Relaxed structures from a DFT study of these cases:
- an N vacancy with added 2 H near the interface of pseudomorphic Al0.25Ga0.75N on GaN(0001)
- an N vacancy near the interface of pseudomorphic Al0.25Ga0.75N on GaN(0001)

They can include metastable forms and reference structures, such as a clean host or a free molecule. Learned potentials proposed many of the starting structures, and made any amorphous part.

A periodic cell (Al20Ga140H2N159, charge +1), relaxed in r2SCAN:
321
Lattice="12.7344 0 0 0 11.0283 0 0 0 25.7721" pbc="T T T"
N 3.172 1.836 0.669
N 6.354 1.838 0.712
N 9.539 1.836 0.666
N 12.724 1.837 0.714
N 1.578 4.59 0.714
N 4.764 4.591 0.714
N 7.944 4.59 0.713
N 11.133 4.591 0.714
N 3.172 7.35 0.715
N 6.354 7.349 0.669
N 9.54 7.35 0.712
N 12.724 7.347 0.667
N 1.583 10.106 0.715
N 4.762 10.106 0.714
N 7.948 10.105 0.71
N 11.13 10.105 0.711
Ga 1.586 0.919 1.337
Ga 4.758 0.918 1.336
Ga 7.95 0.918 1.331
Ga 11.126 0.918 1.333
Ga 3.171 3.668 1.338
Ga 6.353 3.673 1.348
Ga 9.538 3.668 1.334
Ga 12.723 3.673 1.349
Ga 1.575 6.431 1.337
Ga 4.767 6.431 1.34
Ga 7.941 6.433 1.334
Ga 11.137 6.432 1.336
Ga 3.173 9.184 1.349
Ga 6.354 9.181 1.335
Ga 9.537 9.186 1.342
Ga 12.723 9.179 1.332
N 1.579 0.909 3.296
N 4.755 0.91 3.293
N 7.939 0.909 3.286
N 11.123 0.908 3.29
N 3.163 3.666 3.295
N 6.343 3.666 3.302
N 9.531 3.666 3.291
N 12.716 3.666 3.304
N 1.574 6.42 3.295
N 4.757 6.421 3.3
N 7.936 6.424 3.29
N 11.128 6.424 3.296
N 3.169 9.174 3.302
N 6.348 9.177 3.292
N 9.53 9.179 3.293
N 12.719 9.172 3.288
Ga 3.169 1.832 3.931
Ga 6.347 1.827 3.925
Ga 9.528 1.826 3.915
Ga 12.717 1.825 3.924
Ga 1.574 4.584 3.933
Ga 4.751 4.583 3.936
Ga 7.936 4.586 3.921
Ga 11.123 4.584 3.926
Ga 3.163 7.335 3.935
Ga 6.347 7.342 3.93
Ga 9.53 7.34 3.919
Ga 12.722 7.338 3.931
Ga 1.575 10.093 3.918
Ga 4.758 10.099 3.926
Ga 7.938 10.099 3.92
Ga 11.126 10.092 3.913
N 3.167 1.832 5.888
N 6.342 1.823 5.884
N 9.519 1.82 5.867
N 12.712 1.815 5.887
N 1.563 4.573 5.896
N 4.74 4.575 5.9
N 7.925 4.58 5.879
N 11.117 4.577 5.891
N 3.154 7.324 5.899
N 6.341 7.336 5.888
N 9.522 7.334 5.876
N 12.722 7.328 5.891
N 1.574 10.082 5.873
N 4.752 10.093 5.885
N 7.934 10.094 5.878
N 11.121 10.078 5.867
Ga 1.585 0.889 6.488
Ga 4.753 0.903 6.517
Ga 7.93 0.901 6.509
Ga 11.104 0.887 6.477
Ga 3.147 3.663 6.546
Ga 6.336 3.659 6.519
Ga 9.512 3.655 6.493
Ga 12.71 3.655 6.516
Ga 1.568 6.4 6.546
Ga 4.752 6.414 6.525
Ga 7.932 6.416 6.513
Ga 11.118 6.427 6.499
Ga 3.165 9.165 6.515
Ga 6.344 9.174 6.515
Ga 9.523 9.171 6.504
Ga 12.715 9.17 6.507
N 1.594 0.874 8.436
N 11.085 0.869 8.424
N 4.75 0.902 8.476
N 7.928 0.902 8.468
N 12.681 3.63 8.502
N 3.12 3.666 8.526
N 6.326 3.659 8.483
N 9.5 3.651 8.452
N 1.56 6.372 8.525
N 4.753 6.409 8.483
N 7.93 6.411 8.473
N 11.115 6.43 8.458
N 3.169 9.153 8.474
N 6.344 9.172 8.473
N 9.516 9.166 8.462
N 12.715 9.164 8.466
Ga 12.702 1.746 8.984
Ga 11.077 4.59 9.017
Ga 3.158 1.814 9.108
Ga 6.341 1.82 9.107
Ga 9.524 1.814 9.083
Ga 4.736 4.578 9.122
Ga 7.92 4.577 9.106
Ga 3.162 7.318 9.118
Ga 6.342 7.336 9.108
Ga 9.516 7.336 9.096
Ga 12.713 7.332 9.11
Ga 1.58 10.072 9.094
Ga 4.755 10.09 9.106
Ga 7.932 10.095 9.101
Ga 11.113 10.069 9.087
Ga 1.508 4.538 9.209
N 12.714 1.518 10.903
N 9.543 1.826 11.046
N 11.016 4.672 11.001
N 11.112 10.044 11.045
N 3.167 1.83 11.069
N 6.353 1.832 11.066
H 11.918 4.215 11.132
N 4.745 4.584 11.087
N 7.947 4.58 11.072
N 3.181 7.323 11.074
N 6.354 7.344 11.066
N 9.517 7.34 11.056
N 12.729 7.341 11.068
N 1.602 10.045 11.05
N 4.771 10.106 11.065
N 7.939 10.11 11.061
H 12.73 2.483 11.222
N 1.485 4.553 11.256
Ga 1.632 0.829 11.693
Ga 11.077 0.83 11.682
Ga 4.768 0.915 11.709
Ga 7.941 0.915 11.701
Ga 9.521 3.645 11.709
Ga 3.17 3.661 11.732
Ga 6.35 3.667 11.696
Ga 4.772 6.425 11.718
Ga 7.939 6.423 11.705
Ga 1.587 6.454 11.748
Ga 11.121 6.498 11.704
Ga 3.198 9.164 11.695
Ga 6.357 9.185 11.707
Ga 9.514 9.172 11.689
Ga 12.727 9.18 11.7
Ga 0.404 3.739 12.783
N 1.685 0.863 13.65
N 11.072 0.883 13.634
N 6.378 3.696 13.646
N 3.235 9.23 13.639
N 9.53 9.202 13.636
N 4.755 0.98 13.668
N 7.997 0.97 13.66
N 3.124 3.679 13.709
N 9.633 3.673 13.666
N 4.826 6.464 13.678
N 7.934 6.459 13.667
N 11.17 6.547 13.658
N 1.629 6.637 13.699
N 0.001 9.191 13.661
N 6.375 9.175 13.669
Ga 0.008 1.728 14.142
Al 3.18 1.85 14.288
Ga 6.377 1.861 14.292
Al 9.571 1.851 14.268
Ga 4.79 4.62 14.305
Ga 7.977 4.614 14.29
Ga 11.165 4.74 14.32
Al 0.015 7.421 14.291
Ga 3.263 7.438 14.318
Al 6.382 7.372 14.279
Ga 9.525 7.391 14.298
Ga 1.623 10.078 14.298
Ga 7.96 10.139 14.286
Ga 11.126 10.09 14.29
Ga 4.8 10.154 14.291
Ga 1.672 4.869 14.444
N 0.014 1.919 16.133
N 3.194 1.865 16.173
N 6.379 1.897 16.244
N 9.562 1.863 16.154
N 7.946 4.596 16.238
N 11.194 4.613 16.238
N 0.012 7.384 16.18
N 6.382 7.373 16.171
N 9.56 7.412 16.247
N 1.634 10.108 16.248
N 4.759 10.121 16.245
N 7.999 10.116 16.239
N 11.119 10.113 16.24
N 1.598 4.642 16.322
N 4.822 4.6 16.251
N 3.211 7.425 16.268
Ga 1.6 0.951 16.825
Ga 11.155 0.955 16.82
Al 0.021 3.699 16.827
Ga 9.563 3.685 16.846
Ga 4.783 0.946 16.858
Ga 7.976 0.944 16.85
Ga 3.216 3.684 16.877
Al 6.384 3.695 16.851
Ga 1.604 6.513 16.908
Ga 4.801 6.461 16.869
Ga 7.963 6.457 16.858
Ga 11.162 6.48 16.87
Ga 0.006 9.217 16.863
Al 3.203 9.227 16.865
Ga 6.379 9.206 16.855
Al 9.556 9.217 16.852
N 0.009 3.69 18.716
N 6.377 3.696 18.737
N 3.192 9.215 18.748
N 9.557 9.209 18.737
N 1.625 0.962 18.783
N 4.75 0.958 18.808
N 8.001 0.957 18.801
N 11.123 0.962 18.778
N 3.195 3.656 18.819
N 9.562 3.658 18.795
N 1.567 6.485 18.839
N 4.817 6.47 18.817
N 7.934 6.469 18.807
N 11.184 6.472 18.812
N 0.005 9.174 18.811
N 6.374 9.17 18.807
Ga 0.006 1.863 19.411
Al 3.187 1.853 19.412
Ga 6.376 1.863 19.416
Al 9.562 1.855 19.403
Ga 1.591 4.609 19.415
Ga 4.793 4.609 19.425
Ga 7.963 4.608 19.416
Ga 11.159 4.607 19.412
Al 0.003 7.378 19.431
Ga 3.199 7.385 19.433
Al 6.376 7.371 19.419
Ga 9.555 7.379 19.42
Ga 1.602 10.131 19.415
Ga 4.78 10.127 19.422
Ga 7.971 10.125 19.416
Ga 11.141 10.131 19.41
N 3.182 1.848 21.297
N 9.555 1.85 21.29
N -0.001 7.367 21.31
N 6.37 7.364 21.303
N 0.001 1.889 21.363
N 6.369 1.888 21.368
N 1.558 4.588 21.367
N 4.811 4.588 21.375
N 7.929 4.587 21.368
N 11.179 4.587 21.364
N 3.188 7.404 21.381
N 9.552 7.402 21.37
N 1.625 10.105 21.368
N 4.745 10.103 21.373
N 7.993 10.103 21.368
N 11.11 10.106 21.364
Ga 1.598 0.935 21.978
Ga 4.769 0.935 21.977
Ga 7.968 0.935 21.973
Ga 11.137 0.936 21.975
Al 0.001 3.687 21.976
Ga 3.183 3.678 21.976
Al 6.369 3.686 21.978
Ga 9.553 3.678 21.974
Ga 1.586 6.448 21.979
Ga 4.785 6.448 21.983
Ga 7.954 6.447 21.979
Ga 11.148 6.447 21.979
Ga -0.001 9.199 21.978
Al 3.184 9.205 21.981
Ga 6.369 9.194 21.979
Al 9.551 9.203 21.975
N 1.621 0.945 23.931
N 4.735 0.945 23.93
N 7.989 0.945 23.927
N 11.103 0.945 23.928
N 3.178 3.64 23.929
N 9.546 3.64 23.928
N 6.362 3.681 23.868
N 12.729 3.68 23.866
N 1.552 6.457 23.931
N 4.805 6.458 23.934
N 7.919 6.457 23.931
N 11.172 6.456 23.931
N 3.178 9.196 23.87
N 6.362 9.154 23.931
N 9.546 9.195 23.865
N 12.729 9.156 23.931
Al 3.178 1.842 24.543
Ga 6.362 1.847 24.532
Al 9.545 1.842 24.541
Ga 12.729 1.847 24.534
Ga 1.582 4.596 24.534
Ga 4.773 4.596 24.535
Ga 7.95 4.596 24.533
Ga 11.141 4.596 24.534
Ga 3.178 7.361 24.535
Al 6.361 7.356 24.544
Ga 9.545 7.36 24.533
Al 12.729 7.355 24.541
Ga 1.59 10.112 24.536
Ga 4.766 10.112 24.534
Ga 7.957 10.111 24.531
Ga 11.133 10.112 24.532

A periodic cell (Al20Ga140H2N159, charge +5), relaxed in r2SCAN:
321
Lattice="12.7344 0 0 0 11.0283 0 0 0 25.7721" pbc="T T T"
N 0.001 1.841 0.722
N 3.184 1.839 0.677
N 6.368 1.84 0.72
N 9.552 1.839 0.677
N 1.59 4.593 0.725
N 4.777 4.593 0.722
N 7.959 4.593 0.722
N 11.145 4.594 0.724
N 0.001 7.352 0.683
N 3.184 7.354 0.726
N 6.368 7.353 0.682
N 9.551 7.354 0.726
N 1.594 10.11 0.728
N 4.774 10.109 0.723
N 7.961 10.109 0.723
N 11.141 10.11 0.728
Ga 1.601 0.923 1.348
Ga 4.774 0.922 1.345
Ga 7.968 0.923 1.345
Ga 11.141 0.923 1.348
Ga 3.187 3.669 1.348
Ga 9.554 3.669 1.348
Ga 1.59 6.435 1.349
Ga 4.784 6.435 1.347
Ga 7.957 6.435 1.347
Ga 11.151 6.435 1.349
Ga 0.003 9.184 1.35
Ga 6.371 9.184 1.347
Ga 0.004 3.675 1.361
Ga 6.371 3.675 1.356
Ga 3.188 9.19 1.359
Ga 9.554 9.19 1.359
N 1.591 0.917 3.303
N 4.77 0.916 3.3
N 7.959 0.917 3.3
N 11.139 0.917 3.303
N 3.18 3.67 3.302
N 6.365 3.673 3.306
N 9.549 3.67 3.302
N 12.732 3.672 3.311
N 1.587 6.429 3.304
N 4.774 6.43 3.301
N 7.955 6.43 3.301
N 11.142 6.43 3.304
N 3.181 9.186 3.309
N 6.365 9.184 3.3
N 9.549 9.186 3.309
N 12.732 9.183 3.304
Ga 3.177 1.834 3.945
Ga 6.36 1.833 3.937
Ga 9.544 1.835 3.945
Ga 12.728 1.833 3.943
Ga 1.586 4.592 3.943
Ga 4.768 4.592 3.94
Ga 7.953 4.592 3.94
Ga 11.135 4.592 3.943
Ga 3.177 7.347 3.942
Ga 6.361 7.348 3.942
Ga 9.544 7.347 3.942
Ga 12.728 7.348 3.947
Ga 1.585 10.106 3.942
Ga 4.77 10.106 3.94
Ga 7.951 10.106 3.939
Ga 11.137 10.106 3.942
N 0 1.829 5.896
N 3.183 1.829 5.895
N 6.367 1.828 5.887
N 9.551 1.829 5.895
N 1.591 4.586 5.897
N 4.774 4.586 5.891
N 7.96 4.586 5.891
N 11.143 4.587 5.897
N 0 7.342 5.898
N 3.182 7.342 5.893
N 6.367 7.343 5.891
N 9.552 7.343 5.893
N 1.591 10.1 5.893
N 4.775 10.099 5.89
N 7.959 10.099 5.889
N 11.143 10.1 5.894
Ga 1.594 0.908 6.53
Ga 4.781 0.907 6.526
Ga 7.96 0.908 6.526
Ga 11.146 0.908 6.53
Ga 0.003 3.666 6.53
Ga 3.188 3.666 6.53
Ga 6.37 3.665 6.526
Ga 9.553 3.667 6.53
Ga 1.596 6.424 6.533
Ga 4.779 6.424 6.529
Ga 7.962 6.424 6.529
Ga 11.144 6.424 6.533
Ga 0.003 9.18 6.532
Ga 3.188 9.18 6.53
Ga 6.37 9.18 6.529
Ga 9.553 9.18 6.53
N 1.588 0.904 8.486
N 4.777 0.903 8.475
N 7.956 0.903 8.475
N 11.145 0.904 8.486
N -0.001 3.663 8.494
N 3.182 3.663 8.486
N 6.366 3.662 8.477
N 9.55 3.663 8.486
N 1.591 6.419 8.49
N 4.774 6.421 8.48
N 7.958 6.422 8.48
N 11.141 6.419 8.49
N -0.001 9.175 8.484
N 3.183 9.176 8.485
N 6.366 9.176 8.479
N 9.55 9.176 8.485
Ga 3.186 1.819 9.102
Ga 6.364 1.823 9.111
Ga 9.543 1.819 9.102
Ga 12.732 1.821 9.108
Ga 1.593 4.582 9.106
Ga 4.777 4.585 9.108
Ga 7.952 4.585 9.108
Ga 11.137 4.583 9.106
Ga 3.184 7.338 9.116
Ga 6.364 7.34 9.113
Ga 9.545 7.339 9.116
Ga 12.732 7.34 9.115
Ga 1.589 10.092 9.114
Ga 4.776 10.095 9.114
Ga 7.953 10.096 9.114
Ga 11.14 10.092 9.114
N -0.001 1.823 11.095
N 3.187 1.811 11.054
N 6.366 1.821 11.066
N 9.546 1.812 11.054
N 1.594 4.577 11.094
N 4.777 4.584 11.065
N 7.955 4.584 11.065
N 11.138 4.577 11.094
N -0.001 7.335 11.077
N 3.181 7.331 11.078
N 6.366 7.334 11.067
N 9.551 7.331 11.078
N 1.588 10.091 11.075
N 4.778 10.091 11.069
N 7.954 10.091 11.069
N 11.145 10.091 11.075
Ga -0.001 3.658 11.643
Ga 1.607 0.896 11.686
Ga 4.781 0.898 11.697
Ga 7.952 0.898 11.698
Ga 11.126 0.897 11.687
Ga 3.209 3.64 11.671
Ga 9.524 3.64 11.671
Ga 6.367 3.658 11.688
Ga 1.592 6.429 11.698
Ga 4.78 6.418 11.703
Ga 7.953 6.418 11.703
Ga 11.141 6.429 11.698
Ga -0.001 9.175 11.703
Ga 3.189 9.174 11.688
Ga 6.367 9.169 11.703
Ga 9.544 9.174 11.688
N 3.18 3.598 13.631
N 9.552 3.599 13.631
N 6.366 3.663 13.64
N 3.183 9.162 13.644
N 9.549 9.161 13.644
N 1.629 0.916 13.656
N 4.747 0.916 13.659
N 7.985 0.915 13.659
N 11.104 0.915 13.656
N 1.544 6.392 13.689
N 4.801 6.434 13.671
N 7.931 6.433 13.671
N 11.188 6.392 13.689
N -0.001 9.126 13.679
N 6.366 9.133 13.665
Ga 1.556 4.495 14.119
Ga 11.176 4.495 14.119
Ga -0.001 1.688 14.29
Al 3.199 1.808 14.262
Ga 6.366 1.823 14.275
Al 9.533 1.808 14.262
Ga 4.774 4.584 14.271
Ga 7.958 4.583 14.271
Al -0.001 7.326 14.258
Ga 3.187 7.325 14.269
Al 6.366 7.339 14.273
Ga 9.545 7.324 14.269
Ga 1.603 10.07 14.273
Ga 4.786 10.093 14.273
Ga 7.946 10.093 14.273
Ga 11.128 10.069 14.273
N 1.496 4.305 16.086
N 11.235 4.305 16.086
N -0.001 1.726 16.215
N 3.191 1.829 16.156
N 9.541 1.829 16.156
N 6.366 1.892 16.231
N 4.795 4.586 16.23
N 7.936 4.586 16.23
N -0.001 7.381 16.186
N 3.219 7.432 16.238
N 6.366 7.351 16.171
N 9.512 7.432 16.238
N 1.65 10.074 16.236
N 4.771 10.114 16.231
N 7.96 10.114 16.231
N 11.082 10.074 16.236
H 1.169 5.254 16.257
H 11.562 5.254 16.257
Ga 3.23 3.639 16.848
Ga 9.502 3.639 16.848
Al 6.366 3.683 16.84
Ga 1.647 0.89 16.863
Ga 4.793 0.933 16.852
Ga 7.939 0.933 16.852
Ga 11.085 0.89 16.863
Al 12.733 3.444 16.863
Ga 4.799 6.433 16.868
Ga 7.932 6.432 16.868
Ga 6.366 9.184 16.858
Al 9.485 9.25 16.853
Al 3.247 9.25 16.853
Ga 12.733 9.317 16.871
Ga 1.631 6.926 17.06
Ga 11.101 6.925 17.06
N 6.365 3.688 18.728
N 12.733 3.67 18.709
N 3.186 9.195 18.738
N 9.545 9.195 18.738
N 1.626 0.941 18.805
N 4.742 0.95 18.802
N 11.105 0.941 18.805
N 7.99 0.95 18.802
N 3.174 3.652 18.785
N 9.557 3.652 18.785
N 4.807 6.458 18.812
N 7.924 6.458 18.812
N 6.365 9.159 18.809
N 12.733 9.163 18.81
N 1.558 6.49 18.867
N 11.173 6.491 18.867
Al 3.187 1.845 19.419
Al 9.545 1.845 19.419
Ga 12.733 1.829 19.439
Ga 6.366 1.857 19.421
Ga 1.586 4.584 19.416
Ga 4.784 4.597 19.425
Ga 7.947 4.597 19.425
Ga 11.146 4.584 19.416
Al 6.366 7.363 19.428
Ga 1.611 10.117 19.443
Ga 4.779 10.124 19.43
Ga 7.952 10.124 19.43
Ga 11.121 10.117 19.443
Ga 3.235 7.387 19.483
Ga 9.496 7.387 19.483
Al 12.733 7.392 19.507
N 3.181 1.849 21.299
N 9.551 1.849 21.299
N 6.366 7.359 21.309
N 6.366 1.884 21.37
N 12.733 1.883 21.375
N 1.555 4.589 21.358
N 4.805 4.583 21.372
N 7.927 4.583 21.372
N 11.177 4.589 21.358
N -0.001 7.369 21.353
N 3.188 7.4 21.404
N 9.543 7.401 21.404
N 1.624 10.098 21.383
N 4.741 10.099 21.377
N 7.991 10.1 21.377
N 11.108 10.098 21.383
Ga 1.602 0.934 21.99
Ga 4.769 0.934 21.984
Ga 7.963 0.934 21.983
Ga 11.13 0.935 21.99
Ga 3.183 3.676 21.983
Al 6.366 3.681 21.983
Ga 9.549 3.676 21.983
Al 12.733 3.685 21.983
Ga 1.59 6.441 22.004
Ga 4.79 6.438 21.999
Ga 7.941 6.439 21.999
Ga 11.142 6.441 22.004
Al 3.187 9.205 22.002
Ga 6.366 9.191 21.989
Al 9.545 9.206 22.002
Ga 12.733 9.206 22.013
N 1.623 0.945 23.94
N 4.738 0.945 23.937
N 7.991 0.945 23.936
N 11.106 0.946 23.94
N 3.179 3.643 23.935
N 9.55 3.643 23.935
N 6.365 3.682 23.874
N 12.732 3.683 23.872
N 1.556 6.456 23.948
N 4.808 6.456 23.946
N 7.921 6.456 23.946
N 11.173 6.456 23.948
N 3.181 9.197 23.887
N 6.364 9.155 23.941
N 9.549 9.198 23.887
N 12.732 9.16 23.955
Al 3.181 1.844 24.548
Ga 6.364 1.847 24.537
Al 9.547 1.844 24.548
Ga 12.731 1.849 24.54
Ga 1.585 4.596 24.545
Ga 4.776 4.595 24.541
Ga 7.952 4.596 24.541
Ga 11.143 4.595 24.545
Ga 3.182 7.361 24.546
Ga 9.545 7.362 24.546
Ga 1.594 10.116 24.55
Ga 4.771 10.115 24.542
Ga 7.957 10.115 24.542
Ga 11.134 10.116 24.55
Al 6.364 7.358 24.554
Al 12.731 7.357 24.555

A periodic cell (Al20Ga140H2N159, charge +5), relaxed in r2SCAN:
321
Lattice="12.7344 0 0 0 11.0283 0 0 0 25.7721" pbc="T T T"
N 0.001 1.84 0.724
N 3.186 1.836 0.682
N 6.37 1.838 0.727
N 9.554 1.837 0.677
N 1.591 4.592 0.725
N 4.779 4.592 0.726
N 7.96 4.593 0.724
N 11.147 4.593 0.72
N 0.002 7.35 0.679
N 3.184 7.351 0.726
N 6.37 7.35 0.681
N 9.553 7.353 0.72
N 1.595 10.106 0.725
N 4.775 10.105 0.728
N 7.963 10.107 0.721
N 11.143 10.108 0.722
Ga 1.601 0.92 1.348
Ga 4.775 0.92 1.349
Ga 7.971 0.92 1.347
Ga 11.142 0.921 1.347
Ga 3.188 3.668 1.349
Ga 9.556 3.668 1.346
Ga 4.785 6.435 1.349
Ga 7.96 6.435 1.346
Ga 11.152 6.434 1.346
Ga 0.003 9.182 1.347
Ga 6.373 9.182 1.348
Ga 0.004 3.675 1.36
Ga 6.373 3.675 1.359
Ga 1.59 6.434 1.35
Ga 3.188 9.187 1.36
Ga 9.556 9.189 1.356
N 1.587 0.923 3.303
N 4.767 0.922 3.303
N 7.956 0.923 3.301
N 11.135 0.923 3.302
N 3.177 3.676 3.304
N 6.361 3.679 3.309
N 9.546 3.676 3.301
N 12.728 3.678 3.311
N 1.584 6.436 3.305
N 4.771 6.436 3.303
N 7.952 6.436 3.301
N 11.139 6.436 3.301
N 3.177 9.192 3.31
N 6.362 9.19 3.301
N 9.545 9.193 3.306
N 12.728 9.19 3.302
Ga 3.173 1.841 3.946
Ga 6.357 1.84 3.94
Ga 9.541 1.841 3.944
Ga 12.724 1.84 3.942
Ga 1.583 4.598 3.944
Ga 4.764 4.598 3.942
Ga 7.95 4.599 3.94
Ga 11.131 4.599 3.941
Ga 3.173 7.354 3.942
Ga 6.357 7.355 3.943
Ga 9.54 7.354 3.939
Ga 12.723 7.355 3.945
Ga 1.581 10.113 3.941
Ga 4.766 10.112 3.941
Ga 7.948 10.112 3.939
Ga 11.133 10.113 3.94
N 3.175 1.843 5.897
N 6.357 1.842 5.891
N 9.542 1.844 5.895
N 12.726 1.843 5.896
N 1.583 4.599 5.897
N 4.766 4.599 5.893
N 7.95 4.6 5.892
N 11.134 4.6 5.894
N 3.175 7.356 5.894
N 6.358 7.357 5.892
N 9.542 7.356 5.89
N 12.726 7.357 5.896
N 1.584 10.116 5.892
N 4.767 10.114 5.892
N 7.949 10.114 5.889
N 11.134 10.115 5.891
Ga 1.587 0.923 6.532
Ga 4.771 0.922 6.531
Ga 7.951 0.922 6.527
Ga 11.137 0.923 6.529
Ga 3.179 3.68 6.532
Ga 6.362 3.68 6.53
Ga 9.544 3.683 6.53
Ga 12.728 3.681 6.53
Ga 1.587 6.438 6.531
Ga 4.771 6.437 6.53
Ga 7.953 6.438 6.529
Ga 11.135 6.438 6.529
Ga 3.179 9.196 6.53
Ga 6.362 9.194 6.53
Ga 9.544 9.195 6.527
Ga 12.73 9.197 6.527
N 1.578 0.927 8.489
N 4.761 0.925 8.483
N 7.942 0.925 8.477
N 11.13 0.928 8.485
N 3.17 3.683 8.489
N 6.353 3.682 8.484
N 9.538 3.688 8.485
N 12.721 3.684 8.493
N 1.579 6.44 8.488
N 4.763 6.438 8.481
N 7.944 6.441 8.479
N 11.127 6.439 8.484
N 3.171 9.199 8.484
N 6.353 9.197 8.48
N 9.536 9.198 8.479
N 12.723 9.201 8.477
Ga 3.172 1.843 9.115
Ga 6.351 1.843 9.116
Ga 9.528 1.846 9.102
Ga 12.719 1.843 9.105
Ga 1.58 4.604 9.105
Ga 4.761 4.604 9.116
Ga 7.94 4.606 9.113
Ga 11.125 4.605 9.108
Ga 3.174 7.361 9.11
Ga 6.351 7.361 9.113
Ga 9.53 7.361 9.111
Ga 12.716 7.366 9.103
Ga 1.578 10.116 9.115
Ga 4.763 10.117 9.118
Ga 7.941 10.117 9.113
Ga 11.127 10.114 9.107
N 3.169 1.845 11.076
N 6.348 1.843 11.073
N 12.717 1.845 11.092
N 9.523 1.85 11.054
N 1.578 4.608 11.092
N 4.754 4.603 11.077
N 7.942 4.608 11.071
N 11.129 4.605 11.095
N 3.173 7.361 11.068
N 6.349 7.359 11.066
N 9.531 7.36 11.068
N 12.711 7.373 11.056
N 1.576 10.121 11.078
N 4.763 10.118 11.076
N 7.94 10.119 11.069
N 11.128 10.118 11.062
Ga 12.719 3.686 11.643
Ga 1.589 0.922 11.697
Ga 4.764 0.923 11.706
Ga 7.938 0.924 11.699
Ga 11.098 0.92 11.67
Ga 3.179 3.676 11.697
Ga 6.351 3.682 11.688
Ga 9.521 3.678 11.685
Ga 4.765 6.442 11.701
Ga 7.939 6.446 11.7
Ga 1.57 6.473 11.67
Ga 11.125 6.461 11.687
Ga 3.174 9.198 11.691
Ga 6.355 9.194 11.704
Ga 9.532 9.202 11.686
Ga 12.716 9.206 11.698
N 11.079 0.973 13.631
N 6.335 3.68 13.644
N 1.513 6.466 13.631
N 3.159 9.193 13.649
N 9.543 9.218 13.638
N 4.718 0.942 13.679
N 7.969 0.947 13.663
N 1.581 0.977 13.687
N 9.526 3.65 13.652
N 3.118 3.651 13.688
N 4.784 6.449 13.67
N 7.912 6.464 13.664
N 11.155 6.476 13.654
N 6.353 9.159 13.668
N 12.719 9.18 13.667
Ga 12.673 1.922 14.119
Ga 1.472 4.604 14.109
Al 3.166 1.843 14.257
Ga 6.353 1.841 14.272
Al 9.518 1.848 14.263
Ga 4.745 4.601 14.268
Ga 7.915 4.618 14.273
Ga 10.995 4.686 14.294
Ga 3.165 7.342 14.264
Al 6.349 7.358 14.27
Ga 9.512 7.392 14.281
Al 12.71 7.382 14.265
Ga 1.573 10.12 14.267
Ga 4.764 10.102 14.272
Ga 7.941 10.121 14.279
Ga 11.132 10.133 14.272
N 12.536 2.067 16.085
N 1.286 4.661 16.079
N 3.214 1.809 16.185
N 6.384 1.879 16.24
N 9.543 1.853 16.157
H 1.974 3.932 16.249
N 4.856 4.563 16.238
N 7.929 4.599 16.226
N 11.056 4.659 16.212
N 3.185 7.328 16.225
N 6.358 7.34 16.166
N 9.527 7.426 16.232
N 12.719 7.371 16.16
N 1.654 10.028 16.237
N 4.748 10.055 16.24
N 7.984 10.101 16.237
N 11.12 10.112 16.231
H 0.785 1.878 16.267
Ga 11.09 0.913 16.849
Ga 1.564 6.48 16.847
Al 3.226 9.098 16.847
Al 9.543 9.213 16.846
Ga 4.897 0.837 16.869
Ga 7.98 0.916 16.857
Al 6.441 3.677 16.852
Ga 9.5 3.672 16.861
Al 12.535 3.794 16.861
Ga 4.796 6.426 16.869
Ga 7.952 6.452 16.857
Ga 11.108 6.507 16.86
Ga 6.39 9.16 16.856
Ga 12.717 9.188 16.866
Ga 2.006 0.63 17.06
Ga 3.628 3.442 17.066
N 6.371 3.671 18.738
N 12.729 3.678 18.709
N 3.187 9.175 18.733
N 9.559 9.197 18.733
N 4.752 0.927 18.809
N 8.002 0.937 18.805
N 11.127 0.942 18.786
N 9.553 3.637 18.803
N 1.561 6.434 18.786
N 4.815 6.444 18.813
N 7.931 6.451 18.806
N 11.173 6.454 18.801
N 0.004 9.146 18.809
N 6.375 9.148 18.806
N 1.658 0.913 18.866
N 3.215 3.613 18.87
Ga 6.391 1.841 19.439
Al 9.558 1.838 19.42
Ga 12.729 1.848 19.416
Ga 1.577 4.59 19.417
Ga 7.963 4.598 19.433
Ga 11.132 4.603 19.436
Ga 3.19 7.339 19.432
Al 12.731 7.342 19.42
Al 6.379 7.353 19.426
Ga 9.548 7.368 19.426
Ga 4.782 10.081 19.437
Ga 7.972 10.104 19.425
Ga 11.139 10.103 19.426
Al 3.22 1.81 19.509
Ga 4.832 4.616 19.484
Ga 1.597 10.042 19.48
N 9.562 1.834 21.3
N 0.007 7.344 21.3
N 6.372 7.347 21.308
N 3.198 1.827 21.354
N 0.014 1.871 21.358
N 6.375 1.871 21.382
N 1.569 4.566 21.359
N 4.82 4.574 21.405
N 7.933 4.572 21.378
N 11.183 4.572 21.373
N 3.187 7.381 21.376
N 9.556 7.388 21.374
N 1.63 10.076 21.401
N 4.747 10.082 21.381
N 7.997 10.088 21.374
N 11.118 10.089 21.372
Ga 1.599 0.913 22.003
Ga 4.79 0.908 22.011
Ga 7.979 0.917 21.986
Ga 11.144 0.919 21.984
Al 0.007 3.671 21.983
Ga 3.189 3.668 22.005
Al 6.382 3.668 22.002
Ga 9.557 3.662 21.987
Ga 1.588 6.43 21.987
Ga 4.791 6.441 22.001
Ga 7.959 6.435 21.988
Ga 11.152 6.435 21.985
Al 3.194 9.178 22.001
Ga 6.378 9.177 21.989
Al 9.556 9.188 21.984
Ga 12.73 9.169 21.996
N 1.626 0.934 23.947
N 7.998 0.936 23.939
N 11.114 0.937 23.935
N 3.185 3.635 23.948
N 9.555 3.633 23.938
N 0.005 3.672 23.871
N 6.372 3.671 23.887
N 1.559 6.447 23.938
N 7.927 6.45 23.94
N 11.179 6.449 23.937
N 4.812 6.451 23.948
N 0 9.145 23.943
N 6.371 9.147 23.941
N 3.188 9.184 23.886
N 9.555 9.188 23.875
N 4.748 0.932 23.954
Ga 0 1.84 24.544
Ga 6.374 1.837 24.548
Al 9.555 1.835 24.548
Ga 1.588 4.59 24.546
Ga 4.783 4.59 24.547
Ga 7.961 4.592 24.543
Ga 11.149 4.59 24.538
Ga 3.183 7.35 24.547
Ga 9.553 7.354 24.538
Ga 1.596 10.1 24.545
Ga 4.776 10.1 24.549
Ga 7.966 10.104 24.54
Ga 11.14 10.106 24.54
Al 3.186 1.834 24.555
Al 0 7.347 24.551
Al 6.371 7.35 24.553
